* cubic BaTe(100) covered by CsCl-type HoHg(100): r2SCAN+rVV10 (remark: this method failed a lab check: work of separation) work of interfacial separation 0.822 J/m²
* monolayer SnS2 on Zn(0001): r2SCAN+rVV10 with HSE06 band edges (remark: this method failed a lab check: a barrier's change between two contacts, against spectra) Schottky barrier to the conduction band 0.139 eV, Schottky barrier to the valence band 2.32 eV
* cubic YPo(100) covered by bcc Li(100): r2SCAN+rVV10 work of interfacial separation 0.695 J/m², shortest nearest-neighbor distance across the interface 2.85 angstrom, Φ(Li) − Φ(YPo) -0.308 eV
* tetragonal InGaAs2(001) [zincblende (100)] covered by tetragonal FePd(001): r2SCAN+rVV10 (remark: this method failed a lab check: work of separation) work of interfacial separation 2.57 J/m²